monoclinic Sn₃SiO₅ [No. 4]
functional: r2SCAN meta-GGA
magnetic moment per atom: 0.00 μ_B/atom

Zn16HfTi7O32 [C2/m], (021) surface
functional: r2SCAN meta-GGA
E_surf: 1.08 J/m^2

hexagonal Zr₅Al₃N [No. 193], point defect V(N) (q = 0)
functional: r2SCAN meta-GGA
change in net spin moment caused by a single vacancy: 0.00 μ_B

tetragonal Ti₄TaAl₃ [No. 123]
functional: r2SCAN meta-GGA
formation energy from the elements: -0.34 eV/atom

(110)-oriented B2 MgAu surface
functional: r2SCAN meta-GGA
WF: 4.10 eV

orthorhombic MoPt₃Si₄ [No. 62]
functional: r2SCAN meta-GGA
resistivity–mean free path product: 29.7 10⁻¹⁶ Ω m²
ρ × λ (best axis): 22.9 10⁻¹⁶ Ω m²
highest ρλ among the transport axes: 59.0 10⁻¹⁶ Ω m²
degree of current spin polarization (negative when minority-spin dominated): 0.00 %

(10-10)-oriented trigonal Cu₁₈Sc₁₇AlO₃₆ surface [No. 164]
functional: r2SCAN meta-GGA
E_surf: 0.91 J/m^2

(110)-oriented tetragonal ZnGa₂GeAs₄ surface [No. 121]
functional: band alignment in G0W0 (on r2SCAN's bands)
G0W0 ionization potential: 5.71 eV
EA (G0W0): 4.39 eV

triclinic Ag₈Zn₃NiSc₄F₂₈ [No. 2]
functional: r2SCAN meta-GGA
shear modulus G: 22 GPa
E: 60 GPa

AlB2-type ThAl₂
functional: r2SCAN meta-GGA
theoretical density: 6.75 g/cc
crystal binding energy relative to isolated atoms: 4.88 eV/atom
electronic density of states at the Fermi level N(E_F): 0.15 per eV per atom
measured: density 6.84 g/cm³ (AlB2 type, powder, experimental density)

cubic Mg₃₁TlGe₁₆ [No. 217]
functional: B3LYP
average volume per atom: 22.3 Å3/atom

V8O15 [P-1]
functional: r2SCAN+U
theoretical density: 4.65 g/cc
formation energy with respect to competing phases: 3 meV per atom
electronic density of states at the Fermi level N(E_F): 0.06 per eV per atom